{"compound": "In3Pd2Sc3", "space_group": "#189", "system": "point defect Al(In), 1 in 9", "method": "r2SCAN+rVV10", "N(E) within ~0.4 eV of EF [states/eV per atom]": 0.544}
{"compound": "AuRhZr", "space_group": "#107", "method": "r2SCAN+SOC", "remark": "doubtful: it includes the strain energy of another functional's geometry", "formation energy [eV/atom]": -0.74}
{"compound": "CuCNS", "space_group": "P63mc", "system": "Fe substituting for Cu, 1 in 8", "method": "PBEsol", "substitution energy [eV]": 0.94}
{"compound": "(10-10)-oriented Nb surface", "space_group": "#194", "system": "4.7 Å film", "measured": "Nb (bcc, Im-3m): work function 3.99 eV (thermionic)", "method": "vdW-DF3-opt1", "E_vac − EF [eV]": 4.11}